1T-CrTe2, 2D sheet, 2 layers by r2SCAN+rVV10 → density of electronic states g(E) within roughly 0.2 eV on either side of the Fermi level 0.452 states/eV per atom, spin polarization near the Fermi level 35.05 %, largest on-site spin moment 3.066 μ_B
LiZn [Pm-3m], (110) surface, 12.9 Å film by DFT-PBE → density of electronic states g(E) within roughly 0.2 eV on either side of the Fermi level 0.402 states/eV per atom
S2 Se2 Sn1 Zr1 [Pm], 2D sheet, 1 layer by DFT (LDA) → density of electronic states g(E) within roughly 0.2 eV on either side of the Fermi level 0.192 states/eV per atom
Se4 Sn1 Ti1 [C2/m], 2D sheet, 2 layers by PBE+D3(BJ) → density of electronic states g(E) within roughly 0.2 eV on either side of the Fermi level 0.226 states/eV per atom
1T-PtSe2, 2D sheet, 4 layers by DFT-r2SCAN (remark: doubtful) → density of electronic states g(E) within roughly 0.2 eV on either side of the Fermi level 0.108 states/eV per atom
CoCuAl [I4mm], (110) surface, 4.0 Å film by DFT-PBEsol → density of electronic states g(E) within roughly 0.2 eV on either side of the Fermi level 0.932 states/eV per atom, spin polarization near the Fermi level -45.43 %, largest on-site spin moment 1.121 μ_B
rutile-type IrO2 (001) surface, 4.7 Å film by DFT-PBEsol → density of electronic states g(E) within roughly 0.2 eV on either side of the Fermi level 1.038 states/eV per atom
SrRuO3 [Pnma], (001) surface, 8.4 Å film by DFT-PBE → density of electronic states g(E) within roughly 0.2 eV on either side of the Fermi level 0.385 states/eV per atom, spin polarization near the Fermi level -21.19 %
CaBe2Ge2 [P4/nmm], (100) surface, 12.1 Å film by PBEsol+D3(BJ) → density of electronic states g(E) within roughly 0.2 eV on either side of the Fermi level 0.210 states/eV per atom
Si1 Ti1 (100) surface [Cmmm], 7.2 Å film by DFT (LDA) → density of electronic states g(E) within roughly 0.2 eV on either side of the Fermi level 0.727 states/eV per atom
alpha-MoB2 (11-20) surface, 9.1 Å film by DFT-PBEsol → density of electronic states g(E) within roughly 0.2 eV on either side of the Fermi level 0.468 states/eV per atom
hexagonal PdTe (11-20) surface, 8.4 Å film by DFT (LDA) → density of electronic states g(E) within roughly 0.2 eV on either side of the Fermi level 0.541 states/eV per atom
NiSn [Pnma], (100) surface, 8.8 Å film by DFT (LDA) (remark: doubtful) → density of electronic states g(E) within roughly 0.2 eV on either side of the Fermi level 0.650 states/eV per atom
PdAuSn6Bi2 [P2] by DFT-PBEsol (remark: doubtful) → density of electronic states g(E) within roughly 0.2 eV on either side of the Fermi level 0.385 states/eV per atom
HfTiS2Se2 [P2/m], sheet, 3 layers by WC → density of electronic states g(E) within roughly 0.2 eV on either side of the Fermi level 0.115 states/eV per atom
C1 Pb3 Si2 (100) surface [I-4m2], 6.2 Å film by DFT (LDA) → density of electronic states g(E) within roughly 0.2 eV on either side of the Fermi level 0.420 states/eV per atom
Ag1 Ce1 Sb2 (100) surface [P4/nmm], 8.7 Å film by DFT-PBEsol (remark: doubtful) → density of electronic states g(E) within roughly 0.2 eV on either side of the Fermi level 1.498 states/eV per atom, spin polarization near the Fermi level 56.85 %
As2 Co1 Ni1 [Pnnm] by DFT-r2SCAN → density of electronic states g(E) within roughly 0.2 eV on either side of the Fermi level 0.652 states/eV per atom
Ge2 Si2 V1 W1 [P4/mmm] by DFT-PBEsol → density of electronic states g(E) within roughly 0.2 eV on either side of the Fermi level 0.349 states/eV per atom, Hill-averaged shear modulus G_H 154.0 GPa, VRH-averaged elastic modulus E 363.4 GPa, stiffness matrix element C11 312.3 GPa, stiffness matrix element C12 140.2 GPa, stiffness matrix element C13 96.17 GPa
Re1 S1 Te1 [R3m], 2D sheet, 2 layers by DFT-PBEsol → density of electronic states g(E) within roughly 0.2 eV on either side of the Fermi level 0.799 states/eV per atom
2H-TaS2 [P63/mmc], sheet, 3 layers by DFT (LDA) → density of electronic states g(E) within roughly 0.2 eV on either side of the Fermi level 0.753 states/eV per atom
Ir1 Mn1 [P4/mmm] by DFT (LDA) → density of electronic states g(E) within roughly 0.2 eV on either side of the Fermi level 1.105 states/eV per atom, ⟨v_F⟩ 4.553 10⁵ m/s, spin polarization near the Fermi level 0.60 %
LaPd2Sb2 [P4/nmm], (100) surface, 4.6 Å film by DFT-PBEsol (remark: doubtful: the k-mesh, or the interpolation on it, may be too coarse) → density of electronic states g(E) within roughly 0.2 eV on either side of the Fermi level 0.508 states/eV per atom
NaCl-type AlAs (001) surface, 7.9 Å film by DFT-PBE → density of electronic states g(E) within roughly 0.2 eV on either side of the Fermi level 0.536 states/eV per atom
Ge1 Ni2 Si1 (010) surface [Pmc2_1], 5.7 Å film by DFT-PBEsol → density of electronic states g(E) within roughly 0.2 eV on either side of the Fermi level 0.656 states/eV per atom
As1 O1 Ta1 (010) surface [P2_1/c], 11.3 Å film by DFT-PBEsol → density of electronic states g(E) within roughly 0.2 eV on either side of the Fermi level 0.322 states/eV per atom
Mo1 Si2 Ti1 (100) surface [Pmn2_1], 7.9 Å film by WC → density of electronic states g(E) within roughly 0.2 eV on either side of the Fermi level 0.731 states/eV per atom
L1₁-ordered PtCu (11-20) surface, 8.2 Å film by DFT-PBE → density of electronic states g(E) within roughly 0.2 eV on either side of the Fermi level 0.855 states/eV per atom
L12 PdCu3 (111) surface, 4.3 Å film by WC → density of electronic states g(E) within roughly 0.2 eV on either side of the Fermi level 0.445 states/eV per atom
TiVC2 [P4/mmm], (110) surface, 6.3 Å film by DFT-r2SCAN → density of electronic states g(E) within roughly 0.2 eV on either side of the Fermi level 0.302 states/eV per atom
Hg3 Li1 [P6_3/mmc] by optB86b-vdW → density of electronic states g(E) within roughly 0.2 eV on either side of the Fermi level 0.282 states/eV per atom
S4 Sn1 V1 [P2/m] by vdW-DF-cx → density of electronic states g(E) within roughly 0.2 eV on either side of the Fermi level 0.440 states/eV per atom, spin polarization near the Fermi level 49.16 %, largest on-site spin moment 0.769 μ_B